First-principles data

We ran GGA-PBEsol on the Cu_i^{×} defect in In3As2Sb [P-3m1] (24-atom cell, μ_i = μ_i(pure element)) and found that its formation energy is -0.03 eV.